[r²SCAN] Sr2CuZn3Sn4 [P-4m2]: density = 6.35 g/cm³
[r²SCAN] Ag2CrSe2F [Pmmn]: density = 6.70 g/cm³
[r²SCAN] Ni5Pt7 [C2]: density = 16.9 g/cm³
[r²SCAN] Ni3Ag5 [Cmmm]: density = 10.1 g/cm³
[r²SCAN+U] FePa(PO4)2 [P-1]: density = 5.19 g/cm³
[r²SCAN] UAuSn [P6_3/mmc]: density = 12.5 g/cm³
[r²SCAN] SrPd2SnSb [P4/nmm]: density = 7.77 g/cm³
[r²SCAN] MgHf4Zr5 [P4/mmm]: density = 8.64 g/cm³
[r²SCAN] Au4Ge [Cmmm]: density = 15.4 g/cm³
[r²SCAN] Au [I4/mmm] (remark: elastically unstable): density = 18.5 g/cm³; vs experiment: Au (Fm-3m): density = 19.3 g/cm³ (pure)
[r²SCAN] Ba4MnPu3O12 [Fmm2]: density = 7.99 g/cm³
[r²SCAN] CoPt2 [Immm]: density = 17.6 g/cm³
[r²SCAN] CaMg4In5 [P4/mmm] (remark: elastically unstable): density = 4.94 g/cm³
[r²SCAN] K3PtHS2O6Cl2 [Cmc2_1]: density = 3.26 g/cm³
[r²SCAN+rVV10] Cs2PuCl6 [P-3m1]: density = 4.24 g/cm³
[r²SCAN] Co2ZnGa [P4/mmm]: density = 8.93 g/cm³
[r²SCAN] Cs2C2 [P-62m]: density = 3.77 g/cm³
[r²SCAN+rVV10] Ba8Bi5F [I-4]: density = 6.24 g/cm³
[r²SCAN] Gd2Co3Si5 [Ibam]: density = 7.06 g/cm³
[r²SCAN] Y3Ir8Zn [R3m]: density = 14.8 g/cm³
[r²SCAN] Fe7Ge [I4/mmm] (remark: elastically unstable): density = 7.93 g/cm³
[r²SCAN] SrCa11 [P6/mmm]: density = 1.64 g/cm³
[r²SCAN] Sr2CaAu4Zn3 [P-4m2]: density = 8.60 g/cm³
[r²SCAN] In2Ga6Sn [P-3m1] (remark: elastically unstable): density = 6.58 g/cm³
[r²SCAN] LaGa2AlS6 [C2/c]: density = 3.51 g/cm³
[r²SCAN+U] CaFe3Si4O12 [C2]: density = 3.80 g/cm³
[r²SCAN+rVV10] C17H11CoN3O4 [Pc]: density = 1.77 g/cm³
[r²SCAN+rVV10] C12H9BrClN3O3 [Cc]: density = 1.92 g/cm³
[r²SCAN] Y3AsO6 [Cmc2_1]: density = 5.13 g/cm³
[r²SCAN+rVV10] C7H4BClF3KO [P2_1/c]: density = 1.88 g/cm³
[r²SCAN] tetragonal Bi4Ti3O12: density = 8.18 g/cm³; vs experiment: density = 7.96 g/cm³ (tetragonal)
[r²SCAN] La2AlSn8 [P4/mmm]: density = 6.92 g/cm³